{"compound": "amorphous SiO2 with 4.1 OH per nm²", "system": "Mo(CO)6 adsorbed on a full inhibitor layer of trimethoxy(propyl)silane (bound by Si(nPr)(OMe)3 + H* → SiC5H13O2* + CH4O; 2.8 per nm²), less one molecule per cell,, 1.45 nm² cell, gas at 10 Pa", "method": "transition-state theory on optB88-vdW//r2SCAN+rVV10", "remark": "not checked against measurements; one patch of a glass that a learned potential made; the slab has a lower form; with estimated vibrations", "log10 θ_mol,eq (fractional, non-reactive) at 250 °C": -4.4}